{"compound": "4H-SiC, doped with 10^20.2 cm⁻³ Al, grown at 1800 °C with anion share 0.8", "method": "VASP (PBEsol)", "remark": "in holes, at the solubility limit", "log10 of the doping limit per cm³": 20.12}
{"compound": "ZnTe with 10^18.02 antimony dopant atoms per cubic centimetre, synthesized at 550 °C with the anion share set to 1", "method": "VASP (PBEsol)", "remark": "in holes, at the solubility limit", "log10 of the doping limit per cm³": 18.24}
{"compound": "MgTe with 48% ZnTe, doped with 10^17.3 cm⁻³ Li, grown at 600 °C with anion share 1", "method": "HSE (33% exact exchange) defect energies in mass action", "remark": "in holes, at the solubility limit", "log10 of the doping limit per cm³": 16.24}
{"compound": "cubic-phase BN containing 10^18.5 Be atoms/cm³ after growth in 10^0 bar of hydrogen at 1600 °C (anion share 1)", "method": "Our DFT code (r²SCAN)", "remark": "hydrogen from H2 or its compound with the anion, whichever gives it the lower chemical potential; in holes, at the solubility limit", "log10 of the doping limit per cm³": 19.23}
{"compound": "SnS, doped with 10^18.75 cm⁻³ Tl, grown at 300 °C with anion share 1", "method": "VASP (PBEsol with hybrid band edges)", "remark": "in holes, at the solubility limit", "log10 of the doping limit per cm³": 19.97}
{"compound": "boron-doped diamond (C) with [B] = 10^20.05 cm⁻³ grown at 1700 °C", "method": "HSE (25% exact exchange, 33% in cubic BN) defect energies in mass action", "remark": "in holes, at the solubility limit", "log10 of the doping limit per cm³": 18.43}
{"compound": "SnO with 10^19.05 sodium dopant atoms per cubic centimetre, synthesized at 545 °C with the anion share set to 1", "method": "Our DFT code (r²SCAN)", "remark": "in holes, at the solubility limit", "log10 of the doping limit per cm³": 19.89}
{"compound": "GaSb with 10^19.95 zinc dopant atoms per cubic centimetre, synthesized at 700 °C with the anion share set to 0.65", "method": "Our DFT code (r²SCAN)", "remark": "in holes, at the solubility limit", "log10 of the doping limit per cm³": 20.79}
{"compound": "GaS with 25% GaSe, doped with 10^17.3 cm⁻³ Cd and 10^19.5 cm⁻³ Te, grown at 900 °C with anion share 0.85 and 10^0 bar of hydrogen", "method": "VASP (PBEsol with hybrid band edges)", "remark": "hydrogen from H2 or its compound with the anion, whichever gives it the lower chemical potential; in holes, at the solubility limit", "log10 of the doping limit per cm³": 11.15}
{"compound": "WSe2, doped with 10^20.6 cm⁻³ Ta, grown at 950 °C with anion share 0.6", "method": "VASP (PBEsol)", "remark": "in holes, at the solubility limit", "log10 of the doping limit per cm³": 21.13}
{"compound": "MoS2 with 10^15.7 arsenic dopant atoms per cubic centimetre, synthesized at 675 °C with the anion share set to 1", "method": "VASP (PBEsol with hybrid band edges)", "remark": "in holes, at the solubility limit", "log10 of the doping limit per cm³": 12.59}
{"compound": "as-grown Ge:Ga (Ga concentration 10^19.63 cm⁻³, growth at 900 °C)", "method": "HSE (25% exact exchange in Si, 33% in Ge) defect energies with mass action", "remark": "in holes, at the solubility limit", "log10 of the doping limit per cm³": 20.72}
{"compound": "GaAs with 10^18.33 beryllium dopant atoms per cubic centimetre, synthesized at 500 °C with the anion share set to 0.8", "method": "VASP (PBEsol)", "remark": "in holes, at the solubility limit", "log10 of the doping limit per cm³": 20.43}
{"compound": "4H-SiC, doped with 10^18.6 cm⁻³ Ga, grown at 1600 °C with anion share 1", "method": "HSE06 defect energies in mass action", "remark": "in holes, at the solubility limit", "log10 of the doping limit per cm³": 16.61}
{"compound": "MoSe2, doped with 10^20.7 cm⁻³ Nb, grown at 1100 °C with anion share 0.6", "method": "VASP (PBEsol with hybrid band edges)", "remark": "in holes, at the solubility limit", "log10 of the doping limit per cm³": 20.77}
{"compound": "ZnSe with 10^19.5 lithium dopant atoms per cubic centimetre, synthesized at 1000 °C with the anion share set to 0.8", "method": "Our DFT code (r²SCAN)", "remark": "in holes, at the solubility limit", "log10 of the doping limit per cm³": 19.76}